Calculated properties

- Ni2Mg3La4 (P2/m, #10): r2SCAN net moment 0.00 μB/atom
- orthorhombic perovskite ScNdO3: r2SCAN (remark: 4f moments left out) net moment 0.00 μB/atom
- PdNi (R-3m, #166): r2SCAN net moment 0.58 μB/atom
- CoBaSi2 (Pmmn, #59): r2SCAN net moment 0.00 μB/atom
- Ba3MgTa2O9 (P-3m1): r2SCAN net moment 0.00 μB/atom
- BaPt5Ge2 (Immm): r2SCAN net moment 0.00 μB/atom
- Ba2ScCl7 (P21): r2SCAN+rVV10 net moment 0.00 μB/atom
- Mn2Ca3O7 (I4/mmm, #139): r2SCAN net moment 0.00 μB/atom
- Cu2NiSiO5 (C2/c): r2SCAN+U net moment 0.00 μB/atom
- Ba3Br4Cl2 (P1): r2SCAN+rVV10 net moment 0.00 μB/atom
- Ir2MnTa (P4/mmm, #123): r2SCAN net moment 0.00 μB/atom
- V6O13 (C2, #5): HSE06 net moment 0.00 μB/atom
- Mn3Pt7 (Cmmm): r2SCAN net moment 0.00 μB/atom
- Ba8V7O22 (C2/m): r2SCAN+U (remark: the magnetic order is undecided) net moment 0.19 μB/atom
- Ca2BN2Cl (Pnma, #62): r2SCAN net moment 0.00 μB/atom
- Rb2In2As2O (C2/m): r2SCAN+rVV10 net moment 0.00 μB/atom